Computed values

formula; symmetry; system; theory; density of states within about 0.4 eV of the Fermi level [states/eV per atom]
SrLaRu₂Ge₂; P4mm, no. 99; -; AM05; 0.647
CoPt₄Ni₃Si₈; Pm, no. 6; neutral platinum monovacancy (VPt) (site 1 of 4), 32-atom supercell; HSE06; 0.191